Compound	Space group	System	Method	Result
YPaO4 (yttrium protactinium oxide)	I4_1/amd	-	hybrid DFT (HSE06)	computed min. direct gap 4.70 eV; computed fundamental gap including spin–orbit effects 4.47 eV
Ga15AlMo8O48 (gallium aluminum molybdenum oxide)	Fmm2	-	r²SCANh	magnetic moment 0.00 μ_B/atom
Ca2Pd2Sb (calcium palladium antimonide)	Fdd2	(110) face	DFT (r2SCAN)	surface energy per unit area 0.82 J/m2
Ca3Bi2Se6 (calcium bismuth selenide)	R-3m	(0001) face	r²SCAN+rVV10	ionization potential (IP) 6.34 eV